Calculated properties

crystal & functional & Sc-Br distance (reacting bond in the first reactant) [Å] & Sc-Br Mayer bond order (reacting bond in the first reactant) & Hirshfeld charge on the Sc in the first reactant [e] & H-S distance (reacting bond in the second reactant) [Å] & H-S Mayer bond order (reacting bond in the second reactant) \\
\hline
protolytic elimination of HBr from ScBr3 + CH3SH to form Sc(CH3S)Br2 in the gas phase & ωB97X-D3(BJ) & 2.41 & 1.12 & 0.59 & 1.34 & 0.98 \\